Computed values

a collision-limit estimate on ωB97M(2)//PBE0-D3(BJ) gives the gas-phase reaction ZnH(SiMe3) → ZnH + SiMe3 (remark: not checked against measurements) a log10 of an upper bound on the high-pressure rate constant in s⁻¹ (200 °C) of -13.6, a log10 of an upper bound on the high-pressure rate constant in s⁻¹ (300 °C) of -8.2 and a log10 of an upper bound on the high-pressure rate constant in s⁻¹ (400 °C) of -4.3. HSE06 ΔSCF on r²SCAN+rVV10 geometries predicts that a C atom (in C7H13N2Zr; bonded to H, 2 C and Zr; one of 5 alike) of the adsorbed product of the step O-Zr(C5H5)(NMe2)2* + NH3 → O-Zr(C5H5)(NH2)(NMe2)* + HNMe2 (earlier: ZrCp(NMe2)3 binds at O-H and loses NMe2 as HNMe2) on α-cristobalite SiO2(101) surface with 4.9 single silanol groups per nm² (at a coverage of 0.61/nm²) (remark: not checked against measurements; the product may have lower forms) has a core-level C 1s binding-energy shift (relative to C bonded to H, 2 C and Zr in gaseous ZrCp(NMe2)3) of 0.39 eV. transition-state theory on rev-vdW-DF2//r²SCAN+rVV10 predicts that the reaction B2H6 → B2H5* + H* (opening one of the surface's Si-Si bonds) on 2×1-reconstructed Si(100) with both atoms of each dimer terminated by one Cl apiece (1.18 nm² supercell, gas pressure 10 Pa) (remark: this method missed its lab check on sticking probabilities; the product can fall back, so it assumes a further step that takes 1 s; with estimated vibrations) has a log10 of the net rate per site in s⁻¹, ignoring competing reactions (150 °C) of -25.2, a log10 of the net rate per site in s⁻¹, ignoring competing reactions (250 °C) of -20.3, a log10 of the net rate per site in s⁻¹, ignoring competing reactions (350 °C) of -18.5 and a log10 of the net rate per site in s⁻¹, ignoring competing reactions (450 °C) of -17.6. scalar-relativistic CCSD(T) gives an isolated pair of neutral Nb and Pt atoms (lowest electronic state found, classical scattering by the repulsive part of the potential, by centre-of-mass energy) (remark: not checked against measurements) a momentum-transfer cross section (at 100 eV) of 4.93 Å², a momentum-transfer cross section (at 300 eV) of 3.33 Å² and a momentum-transfer cross section (at 1000 eV) of 1.98 Å². ωB97M-V/C-PCM//B3LYP-D4 gives aqueous-phase rupture of the Si–O linkage by the HF/H3O⁺ pair in titanium silicate modeled as the cluster Si(OH)3-OTi(OH)3 (reactants plus 3 explicit H2O, preformed etchant complex conc. 1 M, associative mechanism) (remark: this method missed its lab check; includes the metal's uptake of water; the metal may hold too few waters; forms with a further bridge, which can be much lower, were left out) a Gibbs energy of the reactant complex relative to the separated reactants (25 °C) of 18.0 kJ/mol, a Gibbs energy of the first transition state relative to the separated reactants (Si-F forms, 25 °C) of 46.5 kJ/mol, a Gibbs energy of the first intermediate relative to the separated reactants (adduct, 25 °C) of 16.4 kJ/mol, a Gibbs energy of the second transition state relative to the separated reactants (H transfer, 25 °C) of 17.6 kJ/mol, a Gibbs energy of the second intermediate relative to the separated reactants (adduct, 25 °C) of 8.1 kJ/mol and a Gibbs energy of the third transition state relative to the separated reactants (H transfer, 25 °C) of 43.0 kJ/mol. r²SCAN on r²SCAN+rVV10 geometries predicts that an S atom (bonded to H and C, and to Al of the surface) of intact adsorbed EtSH on amorphous Al2O3 with 7.2 F per nm² (coverage 0.90 per nm²) (remark: one small patch, and a learned potential made the glass; the surface is metastable, as it has a lower form; a bond of the surface opens) has a Bader charge of S (ground state) of -0.18 e, a Bader charge of S (with the core hole, counting its charge) of -0.14 e and an adsorbate's gain of Bader electrons with the core hole (which overstates the charge transfer) of 0.14. r2SCAN predicts that a Ga vacancy near the interface of Al2O3 on GaN(0001) (1.6 Å into the GaN from interface 2, the N face, (000-1), of GaN against Al2O3, at a site bonded to 4 N, Fermi level at the VBM of GaN, against α-Ga) (remark: one site in one model; not checked against measurements) has a formation energy (charge 0) of 7.19 eV, a formation energy (charge -1) of 8.08 eV and a formation energy (charge -2) of 9.55 eV. a collision-limit estimate on CCSD(T)//PBE0-D3(BJ) predicts that the gas-phase reaction TeH(OtBu) → TeH + OtBu (remark: not checked against measurements; spin-orbit coupling is treated only roughly) has a log10 of an upper bound on the high-pressure rate constant in s⁻¹ (200 °C) of -5.8, a log10 of an upper bound on the high-pressure rate constant in s⁻¹ (300 °C) of -1.7 and a log10 of an upper bound on the high-pressure rate constant in s⁻¹ (400 °C) of 1.1. RPBE//rev-vdW-DF2 gives the splitting of surface-bound SiBr2Cl2 into surface-bound SiBr2Cl and one chlorine adatom on the silicon/titanium-terminated (131) face of C54 TiSi2 (a-axis shortest, c-axis longest) (remark: it probably has a faster way to split) an energy of the transition state relative to the gas-phase reactant of 0.23 eV. PBEsol on r²SCAN geometries predicts that a single Ir impurity atom in fluorosilicate glass (FSG) (SiOF) with 7% F (mean of per-cell minimum-energy sites) (remark: not checked against measurements; the glass is a bond-switching model; this method may prefer other sites) has a transition level above valence band (+2/+1) of 1.03 eV and a transition level above valence band (+1/0) of 2.00 eV. r2SCAN predicts that the point defect F_C in 4H-SiC (P63mc, hexagonal) (C(h) site, total magnetization 1 μ_B (q = 0) and 0 μ_B (q = -1), metastable structure at q = 0) (remark: such values missed their lab check) has an emission width at 0 K (hole capture at charge -1) of 0.45 eV. ωB97X-D3(BJ) predicts that the transition state of the gas-phase abstraction Ru(C2H5)Cp(CO)2 + CH3 → Ru(CH3CH)Cp(CO)2 + CH4 (doublet pathway) has a C-H distance (breaking bond) of 1.28 Å, a C-H Mayer bond order (breaking bond) of 0.55, a C-H distance (forming bond) of 1.43 Å and a C-H Mayer bond order (forming bond) of 0.50. ωB97X-D3(BJ) gives the gas-phase protolysis MoCl5 + H2O2 → Mo(OOH)Cl4 + HCl a reaction entropy at 298 K and 1 bar of -22.4 J/(mol K) and a zero-point contribution to the reaction enthalpy of -8.0 kJ/mol. r²SCAN+rVV10 gives monoclinic HfO2 (P21/c) with uncompensated O vacancies on 3.12% of O sites (sharing the in-plane lattice of the polar phase's (001) film at 0% biaxial strain, in the orientation where its own energy is lowest, Hf32O62 computational cell) a mean Born effective charge of Hf of 5.05 e and a mean Born effective charge of O of -2.61 e. ωB97X-D3(BJ) gives the reactant complex of the gas-phase reaction Hf(CH3O)3Cp + C6H5OH → Hf(OC6H5)(CH3O)2Cp + CH3OH (singlet; second reactant: a molecular model of a phenolic hydroxyl; surface modeled: an oxidised carbon mask, or a resist) a Hf-O distance (bond that the reaction breaks) of 2.01 Å, a Hf-O Mayer bond order (bond that the reaction breaks) of 0.81, a H-O distance (bond that the reaction breaks) of 0.99 Å, a H-O Mayer bond order (bond that the reaction breaks) of 0.92, a Hf-O distance (bond that the reaction forms) of 3.97 Å and a Hf-O Mayer bond order (bond that the reaction forms) of 0.00. rev-vdW-DF2 gives the reaction Cu(dmap)2* → Cu(CH3N(CH3)CH2CH(CH2)O)(dmap)* + H* on Al-terminated θ-CuAl2(001) precovered with 3.8 CH3 per nm² (1.83 nm² cell, dmap: 1-dimethylamino-2-propoxide) (remark: the surface itself rearranges; the layer rearranges into a higher form than its reference, and a lower one may exist; the search may have missed a lower arrangement of the layer) a C-H distance in the transition state (breaking bond) of 1.64 Å, a magnitude of the transition state's imaginary frequency (rigid slab) of 1219 cm-1, a net Bader charge on the adsorbate in the transition state of -3.04 e and a zero-point correction to the forward barrier of -0.21 eV. r²SCAN+rVV10 gives a single Ne atom interacting with a perfect free-standing graphene monolayer (at the transition state for permeation) (remark: bonds of the sheet break open) a harmonic wavenumber of the guest with the sheet held still (highest mode) of 672 cm-1, a harmonic wavenumber of the guest with the sheet held still (2nd highest mode) of 325 cm-1 and an imaginary wavenumber along the path with the sheet held still of 323 cm-1. PBE0-D3(BJ)//ωB97X-D3(BJ) predicts that the gas-phase dissociative ionization e⁻ + AlHEt2 → AlEt2 + H⁺ + 2 e⁻ (remark: not checked against measurements) has a thermochemical threshold energy at 0 K of 17.02 eV. transition-state theory on rev-vdW-DF2//r²SCAN+rVV10 predicts that the reaction Mo(CO)6 → Mo(CO)5* + CO* at a full inhibitor layer of trimethylamine (bound by NMe3 → C3H8N* + ½ H2; 3.3 per nm²), less one molecule per cell, on clean Mo(110) (1.54 nm² supercell, gas pressure 10 Pa) (remark: not checked against measurements; from a constrained structure, not a true saddle; the inhibitors move aside, over an unknown barrier; with estimated vibrations) has a log10 of the reverse rate constant in s⁻¹ (250 °C) of 9.0 and a log10 of the reaction probability per collision (250 °C) of 0.0. PBE0-D3(BJ)//ωB97X-D3(BJ) predicts that gas-phase formation of the bare Ni⁺ ion via e⁻ + Ni(NH2) → Ni⁺ + NH2 + 2e⁻ (remark: not checked against measurements; the double hybrid and the other functionals disagree) has a thermochemical threshold energy at 0 K of 10.47 eV. HSE06 on r²SCAN+rVV10 geometries gives h-BN-like AlN with 41.7% Sc substitution on the cation sublattice, layers constrained to be planar (pinned to the wurtzite polymorph's (0001) surface mesh, biaxial in-plane strain of -3%, cation disorder from a single Al28Sc20N48 SQS) (remark: not checked against measurements) an energy relative to the wurtzite film of 394.8 meV per formula unit. ωB97M-V/SMD//B3LYP-D4 predicts that acid hydrolysis of the Si–N bond in the SiCN cluster model Si(NH2)3-NHSi(CH3)3 by aqueous H3O⁺ (microsolvated by 3 extra waters, 1 mol/L etchant, associative route) (remark: this method missed its lab check) has an electronic energy of the reactant complex relative to the separated reactants of -97.1 kJ/mol, an electronic energy of the first transition state relative to the separated reactants (Si-O forms) of -92.0 kJ/mol, an electronic energy of the first intermediate relative to the separated reactants (adduct) of -100.6 kJ/mol, an electronic energy of the second transition state relative to the separated reactants (H transfer) of -78.0 kJ/mol, an electronic energy of the second intermediate relative to the separated reactants (adduct) of -80.4 kJ/mol and an electronic energy of the third transition state relative to the separated reactants (2 H transfers) of -70.1 kJ/mol. r²SCAN + T-matrix and Boltzmann transport predicts that the point defect Au_Si in β-Si3N4 (off-centre Au configuration, q = -3, n_def = 1 × 10^20 cm^-3, phonon–electron scattering omitted) (remark: this method missed its lab check on dopants that give free carriers; the defect's scattering is probably a little low; this method makes the pure crystal's conductivity far too high) has a lattice thermal conductivity at 300 K (perpendicular to c) of 30.0 W/(m K) and a lattice thermal conductivity at 300 K (along c) of 57.9 W/(m K). ωB97X-D3(BJ) gives gaseous CrOBr⁻ (quintet, anion of: bromooxochromium) a Cr-O distance of 1.652 Å, a Cr-Br distance of 2.462 Å and a Br-Cr-O angle of 141 degrees. r²SCAN+rVV10 gives the reaction CoBr2* → Co vacancy + CoBr2(g) at a top Co atom (originally bonded to 5 Cl) on (10-14) CoCl2 (cell area 1.49 nm²) (remark: not checked against measurements) a desorption energy of the etch product of 2.83 eV. RPBE predicts that the point defect V_Al in Al3Ir (P63/mmc, hexagonal) (remark: the same calculation in r2SCAN missed its lab check on diffusion in compounds; the crystal distorts easily, so it may depend on the cell) has a migration barrier (in the basal plane) of 0.01 eV and a migration barrier (along c) of 0.58 eV. r²SCAN+rVV10//rev-vdW-DF2 gives the reaction SiH4* → SiH3* + H* on Ni-terminated δ-Ni2Si(100) (axes b < a < c) precovered with 1.9 (EtCp) per nm² (A = 1.57 nm²) (remark: the same calculation in rev-vdW-DF2 missed its lab check on clean surfaces' barriers) a reverse activation barrier from the separately adsorbed products of 0.01 eV and an energy of the transition state relative to the gas-phase reactant of -1.49 eV. r²SCAN+rVV10 predicts that the short-circuited Ru(0001)/Pca2_1-HfO2(111)/Ru(0001) heterostructure (film thickness: 4 cation planes, electrodes: hcp Ru strained to the film, interfaces: abrupt, single domain, P reference: cubic fluorite) (remark: not checked against measurements) has a mean out-of-plane polar cation-anion offset in the bulk of 0.17 Å. optB88-vdW//rev-vdW-DF2 predicts that the reaction Ru(Me-amd)* → Ru* + Me-amd* on Ru(10-11) (Me-amd: N,N'-dimethylacetamidinate) (remark: this method puts whole depositions too far uphill) has a reaction energy (each species adsorbed separately) of -0.35 eV. r2SCAN gives an O atom (of a hydroxyl; neighbours In at 2.14 Å (which has 6 O), In at 2.19 Å (6 O), In at 2.39 Å (6 O); H at 0.989 Å; 0.99 Å from the defect) at an O vacancy holding two H (charge +2; as one H on metal and a hydroxyl; the missing O was bonded to 4 In; nearest metals In at 2.0 Å, In at 2.1 Å, In at 2.4 Å, In at 2.6 Å and In at 3.5 Å) in amorphous indium-zinc oxide (1:1 In:Zn) (remark: such values missed their lab check; a learned potential made the glass) a quadrupole coupling C_Q of ¹⁷O of -4.78 MHz and a field-gradient asymmetry η of 0.64. r²SCAN+rVV10 gives initially bare bixbyite Y2O3(111), after adsorbing 9.3 HF per nm² (1.94 nm² cell) (remark: a rebuilt layer, which a real surface needn't reach; from a provisional projection) a mean H-O ICOHP (added H bonded to 1 O) of -9.25 eV and a mean H-O bond order ICOBI (added H bonded to 1 O) of 0.76. r2SCAN gives a free-standing 1.23 nm diameter [100] nanowire of Ir (Fm-3m) (32 atoms per repeat) a mean change in bond length on relaxing from the ideal cut of -1.7 % and a largest distance between nuclei across the wire of 10.9 Å.